Calculated properties

Task: estimate the HSE06+D3(BJ) result for a 2D sheet of HfTaSe2Te2 (#8) (thickness of 2 layers).
Answer: computed bandgap energy 0.00 eV

Q: What does DFT (PBEsol) give for iron substituting for silicon (site 1 of 2) in Y2Si2O7 (yttrium pyrosilicate) (#11) (1 of 8 replaced)?
A: The computed gap between the highest occupied and lowest unoccupied levels is 0.806 eV.